Simulation summary

According to WC, HfPtSi in F-43m has a CBM effective mass of 1.04 m0. At the vdW-DF2 level, IrCoLuGe2 in I-4m2 (remark: without LO-TO splitting) shows a highest Γ-point phonon frequency of 278 cm^-1. According to DFT (PBEsol), ordered La2Se1.5S0.5Po in Cm has an incompressibility of 52 GPa. According to HSE06 hybrid DFT, ZrY2N3 in P-3m1 (P = 16 GPa) has a lowest zone-center optical phonon frequency (negative if imaginary) of 155.4 cm^-1.